First-principles data

Task: estimate the PBE result for Ru6Ir [P-3m1].
Answer: mean density of states in a window of roughly ±0.4 eV centred on E$_F$ 0.850 states/eV per atom

Task: estimate the PBEsol result for MgZn2-type Al$_2$Hf (under biaxial strain of +2% in the (0001) plane) (remark: doubtful: the average over energy may be far from the value at the Fermi level itself, and can even change the other way).
Answer: mean density of states in a window of roughly ±0.4 eV centred on E$_F$ 0.394 states/eV per atom

Task: estimate the r2SCAN result for Cu$_2$Mg$_3$O$_4$Cl$_2$ [I4/mmm] (at p = 12 GPa).
Answer: mean density of states in a window of roughly ±0.4 eV centred on E$_F$ 0.138 states/eV per atom

Q: What does LDA give for MoHfO$_4$ [P2$_1$]?
A: The mean density of states in a window of roughly ±0.4 eV centred on E$_F$ is 0.370 states/eV per atom.

Q: What does PBE give for SnMn$_3$N [R-3m] (under biaxial strain of +1.6% in the (0001) plane)?
A: The mean density of states in a window of roughly ±0.4 eV centred on E$_F$ is 0.666 states/eV per atom, the largest atomic spin magnetic moment is 2.416 μ_B, the energy difference ΔE with respect to the unstrained lattice is 4.771 meV atom⁻¹ and the ⟨σ$_∥$⟩ (tension positive) is 3.793 GPa.
Measurements on unstrained SnMn3N (T1 tetragonal (c/a > 1)) find an ordered moment of 3.5 μB (for Mn, Mn(III) site, approximate, preliminary data, neutron diffraction).

Task: estimate the PBE result for Mo$_2$W$_2$TaC$_5$ [P-6m2].
Answer: mean density of states in a window of roughly ±0.4 eV centred on E$_F$ 0.302 states/eV per atom

Q: What does PBE give for ZnPt$_3$O$_4$ [Pm-3n] (in the unit cell of Pd$_3$ZnO$_4$)?
A: The mean density of states in a window of roughly ±0.4 eV centred on E$_F$ is 0.246 states/eV per atom.

Task: estimate the LDA result for NiTi$_4$P [P4/mcc].
Answer: mean density of states in a window of roughly ±0.4 eV centred on E$_F$ 1.040 states/eV per atom